Calculated properties

## N adatom on clean Cu(110), adsorbate surface density 0.93 × 10¹⁸ m⁻²
r2SCAN+rVV10 results
shortest N_ads–Cu_surf bond distance: 1.94 angstrom